Within r²SCAN, cubic GaZrPd$_2$ [Fm$\bar{3}$m, no. 225] is found to have a density of 9.42 g/cm³, a cohesive energy of 4.93 eV/atom and a states at Fermi level of 0.65 per eV per atom.

Y2Rh2In [P4/mbm] was studied in r²SCAN, where its density equals 7.85 g/cm³, its cohesive energy equals 5.11 eV/atom and its states at Fermi level equals 0.54 per eV per atom.

Within PBE, La2Be3Si3N8 [P3] is found to have a density of 4.30 g/cm³, an energy above competing phases of 12 meV/atom and a cohesive energy of 5.95 eV/atom.

Within r²SCAN, RbFeO2 [Ama2] is found to have a density of 3.79 g/cm³, an energy above competing phases of 13 meV/atom and a cohesive energy of 4.55 eV/atom.

Within r²SCAN, triclinic Ag$_2$Li$_3$F$_6$ [P1, no. 1] is found to have a density of 4.35 g/cm³, an energy above competing phases of 73 meV/atom and a cohesive energy of 3.66 eV/atom.

Within r²SCAN+rVV10, monoclinic Fe$_2$Li$_5$N$_4$ [C2, no. 5] is found to have a density of 3.28 g/cm³, an energy above competing phases of 87 meV/atom, a cohesive energy of 3.83 eV/atom and a states at Fermi level of 0.22 per eV per atom.

Within r²SCAN+rVV10, AsF [P21/m] is found to have a density of 4.39 g/cm³, an energy above competing phases of 256 meV/atom, a cohesive energy of 3.25 eV/atom and a states at Fermi level of 0.09 per eV per atom.

Within PBE, Pt2HoGe2 [P2_1/c] is found to have a density of 12.36 g/cm³ and a states at Fermi level of 0.37 per eV per atom.